Calculated properties

cyclo[C(CH2CH3)CH2CH2CH2CH]* + * → cyclo[C(CH2CH3)CH2CH2CHCH]* + H* over Rh(100); optB88-vdW//rev-vdW-DF2 (remark: not checked against measurements); reaction energy with each species adsorbed separately -0.34 eV
bilayer of a-Al2O3 on top of a-SiO2, Al atom (bonded to 1 H at 1.65 Å and 3 O at 1.71 to 1.74 Å; bonded to the added H; 2.3 Å into the amorphous Al2O3 from the interface) at an O vacancy with added 2 H (charge +2; 3.0 Å into the amorphous Al2O3 from the interface) in a stack; HSE06 ΔSCF (remark: atoms' shifts narrowly missed their lab check; one small model of the interface; the frozen core made Al's shifts 12% off in test molecules); EB − ⟨EB⟩ for Al 2p (average taken inside the amorphous Al2O3 without the defect) 0.49 eV
gaseous TiCl4(py), name: tetrachloro(pyridine)titanium; binary-encounter-Bethe (BEB) theory on Hartree-Fock orbitals with an ωB97M-V threshold (remark: not checked against measurements); total ionisation cross section σ_ion for 12 eV electrons 0.337 Å²; total ionisation cross section σ_ion for 15 eV electrons 2.85 Å²; total ionisation cross section σ_ion for 20 eV electrons 8.75 Å²; total ionisation cross section σ_ion for 30 eV electrons 17.2 Å²; total ionisation cross section σ_ion for 50 eV electrons 24.4 Å²; total ionisation cross section σ_ion for 70 eV electrons 26.0 Å²
HfZrO4 (space group #7), complex formed by an O vacancy defect and Ta at the Hf position, polar orthorhombic phase, Hf and Zr in alternate (001) planes, charge 0, spin 1/2, on the O site with 2 Hf and 2 Zr at a mean 2.19 Å, about C1 symmetry, nucleus: Zr with 6 O at 2.07 to 2.36 Å, 3.27 Å from the atom with the most spin; DD-PBE0 on HSE06 geometries (remark: hardly checked against measurements for such a metal; the isotropic part lacks core polarization); anisotropic component (A∥ − A_iso)/2 of the ⁹¹Zr hyperfine tensor -2.42 MHz
trigonal Te (space group P3121), Bi on Te's site, in the growth that favours it most, with chemical potentials relative to the elements of -0.67 eV for Bi and 0 eV for Te; r²SCAN+rVV10 with HSE06 band edges + a hydrogenic model with r²SCAN's band mass (remark: an unsure finite-size correction; not checked against measurements); formation energy at the VBM for charge state 0 0.96 eV
a-InGaO (In:Ga = 1:5), O atom (bonded to 2 In and 1 Ga; 2.80 Å from the defect) at an O vacancy holding one H (charge -1; as H on metal; the missing O was bonded to 1 In and 2 Ga; nearest metals Ga at 1.3 Å, Ga at 1.8 Å, In at 2.4 Å, Ga at 3.1 Å and Ga at 3.6 Å); DFT (r2SCAN) (remark: such values missed their lab check; a learned potential made the glass; the structure isn't a minimum in HSE06; it may ionize in a larger cell; metals trap two of the electrons, and in HSE06 such forms are almost never as stable as charge +1); ¹⁷O NMR quadrupolar coupling parameter C_Q 5.99 MHz; EFG asymmetry parameter η 0.49
the reaction NiCp(NO)(g) + 12/5 SiH2Cl2(g) → NiSi(s) + 4/5 CpH(g) + 7/5 SiCl2(g) + CO(g) + 2 HCl(g) + NH3(g); rev-vdW-DF2 (remark: this method missed its lab check, putting depositions too far uphill); electronic reaction energy ΔEr 0.69 eV; Gibbs free energy of reaction at 200 °C and 1 bar partial pressure of each gas -1.24 eV; Gibbs free energy of reaction at 300 °C and 1 bar partial pressure of each gas -1.64 eV; Gibbs free energy of reaction at 400 °C and 1 bar partial pressure of each gas -2.05 eV
α-Al2O3, As at the Al position, total magnetic moment 1 μB for q = -1 and 0 μB for q = -2; hybrid DFT (HSE06) (remark: such values missed their lab check); Franck–Condon energy EFC in final charge state -1, from the ground-state geometry of initial charge state -2 1.70 eV; Huang–Rhys factor in charge state -1, starting from the geometry of charge state -2 36; 1D effective phonon energy ħΩ, charge -1, -1/-2 CCD 40 meV; Franck–Condon energy EFC in final charge state -2, from the ground-state geometry of initial charge state -1 1.52 eV; Huang–Rhys factor in charge state -2, starting from the geometry of charge state -1 34; 1D effective phonon energy ħΩ, charge -2, -1/-2 CCD 38 meV